First-principles data

| Compound | Symmetry | Functional | Bulk modulus [GPa] |
|---|---|---|---|
| La4PTe3 | R-3m | PET-OMat-S (machine-learned potential) | 57 |